Simulation summary

crystal & space group & case & functional & remark & isotropic hyperfine parameter a for zirconium-91 [MHz] \\
\hline
monoclinic ZrO2 & P21/c & Y on Zr's site next to Y on Zr's site, charge -1, spin 1/2, about C1 symmetry, nucleus: Zr with 7 O at 2.06 to 2.24 Å, 2.12 Å from the atom with the most spin & PBEsol on HSE06 geometries & this charge is never the stable one; the isotropic part is numerically unsure by about 3 MHz; the isotropic part lacks core polarization & 8.25 \\